DFT results

Task: estimate the r²SCAN result for monoclinic Na$_{2}$LaBiO$_{4}$ in P2/m, #10.
Answer: per-atom electron population of the occupied Bi(6p) states 1.4, band center ε_6p − E$_{VBM}$ of occupied Bi states -3.81 eV, per-atom electron population of the occupied O(2p) states 5.0 and band center ε_2p − E$_{VBM}$ of occupied O states -2.26 eV

Q: What does r²SCAN give for tetragonal HfTa$_{2}$Mo$_{3}$ in P4/mmm, #123?
A: The per-atom electron population of the occupied Hf(5d) states is 3.0, the normalized first moment of the occupied Hf 5d projected density of states about E$_{F}$ is -1.68 eV, the per-atom electron population of the occupied Ta(5d) states is 3.9, the normalized first moment of the occupied Ta 5d projected density of states about E$_{F}$ is -2.02 eV, the per-atom electron population of the occupied Mo(4d) states is 5.3 and the normalized first moment of the occupied Mo 4d projected density of states about E$_{F}$ is -1.81 eV.

Q: What does r²SCAN give for monoclinic CsTlGe$_{2}$F$_{6}$ in C2/c, #15?
A: The per-atom electron population of the occupied Cs(5p) states is 6.0, the band center ε_5p − E$_{VBM}$ of occupied Cs states is -6.67 eV, the per-atom electron population of the occupied Tl(6s) states is 1.9, the band center ε_6s − E$_{VBM}$ of occupied Tl states is -3.16 eV, the per-atom electron population of the occupied Tl(6p) states is 0.4 and the band center ε_6p − E$_{VBM}$ of occupied Tl states is -3.95 eV.

Q: What does r²SCAN give for tetragonal LiRh$_{2}$Si$_{2}$ in P4/mbm, #127?
A: The per-atom electron population of the occupied Rh(4d) states is 8.5, the normalized first moment of the occupied Rh 4d projected density of states about E$_{F}$ is -3.76 eV, the per-atom electron population of the occupied Si(3p) states is 2.8 and the normalized first moment of the occupied Si 3p projected density of states about E$_{F}$ is -4.85 eV.

Q: What does r2SCAN+rVV10 give for Rb3As2 in C2/c?
A: The per-atom electron population of the occupied Rb(4p) states is 6.0, the normalized first moment of the occupied Rb 4p projected density of states about E$_{F}$ is -12.48 eV, the per-atom electron population of the occupied As(4s) states is 1.7, the normalized first moment of the occupied As 4s projected density of states about E$_{F}$ is -9.96 eV, the per-atom electron population of the occupied As(4p) states is 4.2 and the normalized first moment of the occupied As 4p projected density of states about E$_{F}$ is -1.89 eV.

Task: estimate the r2SCAN+rVV10 result for trigonal Tl$_{2}$GeAs$_{2}$S$_{6}$ in P$\bar{3}$, #147.
Answer: per-atom electron population of the occupied Tl(6s) states 1.9, band center ε_6s − E$_{VBM}$ of occupied Tl states -3.99 eV, per-atom electron population of the occupied Tl(6p) states 0.9, per-atom electron population of the occupied Ge(4s) states 1.3, band center ε_4s − E$_{VBM}$ of occupied Ge states -9.30 eV and per-atom electron population of the occupied Ge(4p) states 2.2

Task: estimate the r²SCAN result for triclinic CaAgW$_{2}$O$_{8}$ in P$\bar{1}$, #2.
Answer: per-atom electron population of the occupied Ag(4d) states 9.4, band center ε_4d − E$_{VBM}$ of occupied Ag states -3.15 eV, per-atom electron population of the occupied W(5d) states 3.1, band center ε_5d − E$_{VBM}$ of occupied W states -4.89 eV, per-atom electron population of the occupied O(2p) states 4.9 and band center ε_2p − E$_{VBM}$ of occupied O states -3.29 eV

Task: estimate the r²SCAN result for tetragonal Y$_{3}$Ir$_{2}$Pd in P4/mmm, #123.
Answer: per-atom electron population of the occupied Y(4d) states 2.1, normalized first moment of the occupied Y 4d projected density of states about E$_{F}$ -2.87 eV, per-atom electron population of the occupied Ir(5d) states 8.1, normalized first moment of the occupied Ir 5d projected density of states about E$_{F}$ -2.69 eV, per-atom electron population of the occupied Pd(4d) states 9.3 and normalized first moment of the occupied Pd 4d projected density of states about E$_{F}$ -3.39 eV

Q: What does r²SCAN give for rhombohedral Ca$_{4}$MgIn$_{3}$ in R$\bar{3}$m, #166?
A: The per-atom electron population of the occupied In(5s) states is 1.6, the normalized first moment of the occupied In 5s projected density of states about E$_{F}$ is -5.22 eV, the per-atom electron population of the occupied In(5p) states is 3.1 and the normalized first moment of the occupied In 5p projected density of states about E$_{F}$ is -1.41 eV.

Task: estimate the r²SCAN result for tetragonal Ta$_{8}$Ir in I4/mmm, #139.
Answer: per-atom electron population of the occupied Ta(5d) states 4.0, normalized first moment of the occupied Ta 5d projected density of states about E$_{F}$ -1.95 eV, per-atom electron population of the occupied Ir(5d) states 7.8 and normalized first moment of the occupied Ir 5d projected density of states about E$_{F}$ -3.54 eV

Q: What does r²SCAN give for tetragonal Ca$_{5}$Pd$_{4}$Ag in P4/mmm, #123?
A: The per-atom electron population of the occupied Pd(4d) states is 9.7, the normalized first moment of the occupied Pd 4d projected density of states about E$_{F}$ is -2.72 eV, the per-atom electron population of the occupied Ag(4d) states is 9.9 and the normalized first moment of the occupied Ag 4d projected density of states about E$_{F}$ is -5.02 eV.

Q: What does r2SCAN+U give for SrGaMoO5 in C2/c?
A: The per-atom electron population of the occupied Ga(4s) states is 0.5, the band center ε_4s − E$_{VBM}$ of occupied Ga states is -7.16 eV, the per-atom electron population of the occupied Ga(4p) states is 0.8, the band center ε_4p − E$_{VBM}$ of occupied Ga states is -4.92 eV, the per-atom electron population of the occupied Mo(4d) states is 3.5 and the band center ε_4d − E$_{VBM}$ of occupied Mo states is -4.87 eV.

Task: estimate the r2SCAN+rVV10 result for tetragonal La$_{3}$RhSe$_{2}$ in I4/mmm, #139.
Answer: per-atom electron population of the occupied Se(4p) states 4.5 and normalized first moment of the occupied Se 4p projected density of states about E$_{F}$ -4.29 eV

Task: estimate the r²SCAN result for Rb2KAlH6 in Fm-3m.
Answer: per-atom electron population of the occupied Rb(4p) states 6.0, band center ε_4p − E$_{VBM}$ of occupied Rb states -10.51 eV, per-atom electron population of the occupied K(3p) states 6.0, band center ε_3p − E$_{VBM}$ of occupied K states -13.20 eV, per-atom electron population of the occupied Al(3p) states 2.2 and band center ε_3p − E$_{VBM}$ of occupied Al states -2.16 eV

Task: estimate the r²SCAN result for Ca2LaGaO in P4/mmm.
Answer: per-atom electron population of the occupied Ga(4p) states 3.1, normalized first moment of the occupied Ga 4p projected density of states about E$_{F}$ -1.25 eV, per-atom electron population of the occupied O(2p) states 5.1 and normalized first moment of the occupied O 2p projected density of states about E$_{F}$ -5.63 eV

Q: What does r²SCAN give for Sc2Fe5CoB2 in P4/mbm?
A: The per-atom electron population of the occupied Sc(3d) states is 2.0, the normalized first moment of the occupied Sc 3d projected density of states about E$_{F}$ is -2.50 eV, the per-atom electron population of the occupied Fe(3d) states is 6.8, the normalized first moment of the occupied Fe 3d projected density of states about E$_{F}$ is -2.79 eV, the per-atom electron population of the occupied Co(3d) states is 7.7 and the normalized first moment of the occupied Co 3d projected density of states about E$_{F}$ is -2.94 eV.